First-principles data

Compound & Space group & System & Functional & Computed max. energy gap near E$_F$ [eV] & Computed E$_{LUMO}$ − E$_{HOMO}$ [eV] \\
\hline
orthorhombic Cd1 O8 Zn7 & Pmm2 & neutral oxygen vacancy defect (site 2 of 5), 32-atom cell & GW (G₀W₀@HSE06) & 2.273 & 2.273 \\
orthorhombic O3 Sr2 Zn1 & Immm & sulfur replacing oxygen (next to 1 Zn), 1 in 15 & DD-PBE0 & 3.174 & 3.174 \\